rhombohedral C2 Nb1 Si1(112̄0) (R3m), thickness t = 6.4 Å / DFT (PBEsol) / avg. NN distance r_NN: 1.887 angstrom / height difference between the highest and lowest nuclei in the film: 4.832 angstrom / shortest interatomic distance d_min: 1.801 angstrom
beta-GaS (P63/mmc), sheet, 2 layers / PBE+D3(BJ) / avg. NN distance r_NN: 2.343 angstrom / thickness excluding van der Waals radii: 12.37 angstrom / mean interlayer distance: 7.739 angstrom
CsRbSe (P4/nmm), (100) surface, 8.6 Å film / DFT (PBEsol) / avg. NN distance r_NN: 3.444 angstrom / height difference between the highest and lowest nuclei in the film: 6.024 angstrom / shortest interatomic distance d_min: 3.354 angstrom
C1 V1, (001) film, approximately 8 Å thick, with Zr on the outermost V sites / DFT (PBEsol) / avg. NN distance r_NN: 2.049 angstrom / thickness excluding van der Waals radii: 7.386 angstrom / nearest-neighbour distance from a substitution site to the rest of the slab: 2.103 angstrom
monoclinic S1 Se3 Zr2 (Cm), sheet, 2 layers thick / r2SCAN+D3(BJ) / avg. NN distance r_NN: 2.625 angstrom / thickness excluding van der Waals radii: 9.313 angstrom / mean interlayer distance: 6.133 angstrom
monoclinic Ga3 In1 N4(010) (Cm), thickness t = 8.2 Å / DFT (PBEsol) / avg. NN distance r_NN: 1.927 angstrom / height difference between the highest and lowest nuclei in the film: 6.873 angstrom / shortest interatomic distance d_min: 1.841 angstrom
rocksalt CsI(110), thickness t = 13.5 Å / DFT (PBEsol) / avg. NN distance r_NN: 3.753 angstrom / height difference between the highest and lowest nuclei in the film: 10.70 angstrom / shortest interatomic distance d_min: 3.721 angstrom
orthorhombic GeS (Pnma), sheet, 2 layers thick / rev-vdW-DF2 / avg. NN distance r_NN: 2.437 angstrom / thickness excluding van der Waals radii: 7.880 angstrom / mean interlayer distance: 5.252 angstrom
rock-salt SnTe (Fm-3m), (001) surface, 15.7 Å film / DFT (PBEsol) / avg. NN distance r_NN: 3.022 angstrom / height difference between the highest and lowest nuclei in the film: 12.50 angstrom / shortest interatomic distance d_min: 2.965 angstrom
rhombohedral Ge1 Sb2 Se2 Te2 (R3m), sheet, 2 layers thick / rev-vdW-DF2 / avg. NN distance r_NN: 2.888 angstrom / thickness excluding van der Waals radii: 23.50 angstrom / mean interlayer distance: 13.03 angstrom
α-Ta₂C(112̄0) (P3̄m1), thickness t = 4.6 Å / DFT (PBEsol) / avg. NN distance r_NN: 2.099 angstrom / height difference between the highest and lowest nuclei in the film: 3.006 angstrom / shortest interatomic distance d_min: 2.070 angstrom
rhombohedral Ga1 In1 Se1 Te1 (R3m), sheet, 3 layers thick / PBE+D3(BJ) / avg. NN distance r_NN: 2.638 angstrom / thickness excluding van der Waals radii: 21.82 angstrom / mean interlayer distance: 8.296 angstrom
orthorhombic C1 Ge1 Si2(110) (Pmc2₁), thickness t = 15.1 Å / DFT (PBE) / avg. NN distance r_NN: 2.008 angstrom / height difference between the highest and lowest nuclei in the film: 13.49 angstrom / shortest interatomic distance d_min: 1.787 angstrom
CoCu (P-6m2), (11-20) surface, 7.4 Å film / DFT (PBEsol) / avg. NN distance r_NN: 2.357 angstrom / height difference between the highest and lowest nuclei in the film: 6.125 angstrom / shortest interatomic distance d_min: 2.289 angstrom
ZrMoSe4 (Cm), sheet, 1 layer / PBE+D3(BJ) / avg. NN distance r_NN: 2.584 angstrom / thickness excluding van der Waals radii: 3.501 angstrom / unit-cell parameter a: 3.446 angstrom / b-axis lattice constant: 6.032 angstrom
hexagonal In1 O3 Sc1(101̄0) (P6₃/mmc), thickness t = 6.0 Å / DFT (PBE) / avg. NN distance r_NN: 2.075 angstrom / height difference between the highest and lowest nuclei in the film: 4.777 angstrom / shortest interatomic distance d_min: 1.929 angstrom
rhombohedral GeTe(112̄0), thickness t = 10.5 Å / DFT (PBE) / avg. NN distance r_NN: 2.733 angstrom / height difference between the highest and lowest nuclei in the film: 8.344 angstrom / shortest interatomic distance d_min: 2.633 angstrom
monoclinic Nb5 S8 (C2/m), sheet, 1 monolayer / PBE+D3(BJ) / avg. NN distance r_NN: 2.455 angstrom / thickness excluding van der Waals radii: 9.561 angstrom / unit-cell parameter a: 3.247 angstrom / b-axis lattice constant: 5.727 angstrom
lacunar spinel V₄GaS₈(001) (F4̄3m), thickness t = 9.7 Å / DFT (PBE) / avg. NN distance r_NN: 2.303 angstrom / height difference between the highest and lowest nuclei in the film: 7.679 angstrom / shortest interatomic distance d_min: 2.222 angstrom
tetragonal Hf1 N3 Zr2(001) (I4/mmm), thickness t = 20.6 Å / DFT (PBE) / avg. NN distance r_NN: 2.251 angstrom / height difference between the highest and lowest nuclei in the film: 18.37 angstrom / shortest interatomic distance d_min: 2.177 angstrom
monoclinic Al1 N5 Sc4(100) (C2/m), thickness t = 4.5 Å / DFT (PBEsol) / avg. NN distance r_NN: 1.961 angstrom / height difference between the highest and lowest nuclei in the film: 2.989 angstrom / shortest interatomic distance d_min: 1.885 angstrom
Co3Ir (P63/mmc), (0001) surface, 6.2 Å film / DFT (PBE) / avg. NN distance r_NN: 2.496 angstrom / height difference between the highest and lowest nuclei in the film: 4.068 angstrom / shortest interatomic distance d_min: 2.484 angstrom
monoclinic Bi2 Sb2 Se1 Te5 (Pm), sheet, 2 layers thick / PBE+D3(BJ) / avg. NN distance r_NN: 2.984 angstrom / thickness excluding van der Waals radii: 17.55 angstrom / mean interlayer distance: 10.04 angstrom
hexagonal Hf1 Mo1 N2(112̄0) (P6̄m2), thickness t = 7.3 Å / DFT (r2SCAN) / avg. NN distance r_NN: 2.114 angstrom / height difference between the highest and lowest nuclei in the film: 6.051 angstrom / shortest interatomic distance d_min: 2.013 angstrom
trigonal Al3 Ni1 Pt1(112̄0) (P3m1), thickness t = 8.3 Å / DFT (PBE) / avg. NN distance r_NN: 2.470 angstrom / height difference between the highest and lowest nuclei in the film: 6.295 angstrom / shortest interatomic distance d_min: 2.409 angstrom
Ru, (10-10) film, approximately 9 Å thick, with Pd on the outermost Ru sites / DFT (LDA) / avg. NN distance r_NN: 2.608 angstrom / thickness excluding van der Waals radii: 7.700 angstrom / nearest-neighbour distance from a substitution site to the rest of the slab: 2.629 angstrom
tetragonal B2 La3 N3 Ni2(100) (I4/mmm), thickness t = 7.4 Å / DFT (PBEsol) / avg. NN distance r_NN: 1.951 angstrom / height difference between the highest and lowest nuclei in the film: 5.739 angstrom / shortest interatomic distance d_min: 1.388 angstrom
tetragonal C1 N1 Nb1 Zr1(110) (P4/mmm), thickness t = 9.1 Å / DFT (PBE) / avg. NN distance r_NN: 2.188 angstrom / height difference between the highest and lowest nuclei in the film: 7.025 angstrom / shortest interatomic distance d_min: 2.076 angstrom
cubic Co1 Sc1 Te1(110) (F4̄3m), thickness t = 4.2 Å / DFT (PBEsol) / avg. NN distance r_NN: 2.337 angstrom / height difference between the highest and lowest nuclei in the film: 2.394 angstrom / shortest interatomic distance d_min: 2.232 angstrom
orthorhombic Ba1 F4 Zn1(010) (Cmc2₁), thickness t = 21.8 Å / DFT (r2SCAN) / avg. NN distance r_NN: 2.101 angstrom / height difference between the highest and lowest nuclei in the film: 20.07 angstrom / shortest interatomic distance d_min: 1.939 angstrom
Ti, (0001) film, approximately 12 Å thick, with Nb on the outermost Ti sites / DFT (PBEsol) / avg. NN distance r_NN: 2.866 angstrom / thickness excluding van der Waals radii: 9.313 angstrom / nearest-neighbour distance from a substitution site to the rest of the slab: 2.876 angstrom
hexagonal In1 P3 Sb2(112̄0) (P6̄m2), thickness t = 9.3 Å / DFT (PBE) / avg. NN distance r_NN: 2.505 angstrom / height difference between the highest and lowest nuclei in the film: 7.073 angstrom / shortest interatomic distance d_min: 2.290 angstrom